Calculated properties

Calculations on BaMgBiF [P4/nmm] with hybrid DFT (HSE06) yield a ΔHf of -2.02 eV atom⁻¹.

In experiments on Li2SO4·H2O (P21), the density is 2.06 g/cm³ (monoclinic). With r²SCAN+rVV10, we obtain for Li2SO4·H2O [P21] a ρ_calc of 2.15 g cm⁻³, an E_hull (compound itself excluded from the hull) of -6 meV per atom and a crystal binding energy relative to isolated atoms of 4.30 eV atom⁻¹.